DFT results

clean InSb (110) facet, reaction Zn(CH3)2(g) → ZnCH3* + CH3* (dissociative adsorption; ZnCH3 goes to the Sb atom and CH3 to the In atom) at two bonded surface atoms (bare In and bare Sb), 1.80 nm² cell by r²SCAN+rVV10 -> Zn–Sb distance for the bond formed in the reaction, in the product 2.52 Å, C–In distance for the bond formed in the reaction, in the product 2.17 Å